{"formula": "β-phase Si3N4 (0001) surface with areal densities of 6.0 NH2/nm² and 6.0 NH/nm²", "case": "band of the wag of NH2 bonded to two Si (mixed with the twist of NH2 bonded to two Si; one mode per cell) at the reacting site after the step N-H* + MoCl5 → N-MoCl4* + HCl, 1.5 nm² cell", "xc": "r2SCAN+rVV10", "remark": "such values missed their lab check in r2SCAN+rVV10; the product may have lower forms", "ω_harm [cm^-1]": 1251, "harmonic band position after H → D exchange [cm^-1]": 959}
{"formula": "a free-standing (111) film of 5 cation layers cut from polar orthorhombic (Pca21) HfO2", "case": "polar axis c, with 1 × (F⁻ added on the positive face and H⁺ added on the negative face) per 45 Å² cell", "xc": "r2SCAN+rVV10", "remark": "not checked against measurements", "mean cation Bader charge QB in cation layer 1 from the positively polarised surface [e]": 2.65, "mean cation Bader charge QB in cation layer 2 from the positively polarised surface [e]": 2.66, "mean cation Bader charge QB in cation layer 3 from the positively polarised surface [e]": 2.66, "mean cation Bader charge QB in cation layer 4 from the positively polarised surface [e]": 2.67, "mean cation Bader charge QB in cation layer 5 from the positively polarised surface [e]": 2.64}
{"formula": "non-crystalline In-Ga oxide of metal composition In:Ga = 1:5", "case": "In atom (bonded to 5 O; 3.77 Å from the defect) at an O vacancy holding one H (charge +1; as H on metal; the missing O was bonded to 1 In and 3 Ga; nearest metals Ga at 2.0 Å, In at 2.3 Å, Ga at 2.4 Å, Ga at 2.9 Å and In at 3.6 Å)", "xc": "LAK on r2SCAN geometries", "remark": "such values missed their lab check, which had only other elements; a learned potential made the glass", "C_Q(¹¹⁵In) [MHz]": 290}
{"formula": "bare Ru(0001)", "case": "surface Ru atom (bonded to H and 9 Ru; level with the adsorbate-free surface's top heavy atom; one of 2 alike) beside reacted trisilylamine (split into H6NSi3 (on Ru) and 3 × H (on Ru)), coverage 0.99 per nm²", "xc": "RPBE ΔSCF on r2SCAN+rVV10 geometries", "remark": "its lab check passed, but had no case like this; other products may be lower", "binding energy of the Ru 3d5/2 photoemission line (zero at the Fermi level, calibrated using one measured line) [eV]": 279.70, "Ru 3d5/2 BE shift from the substrate signal [eV]": -0.29}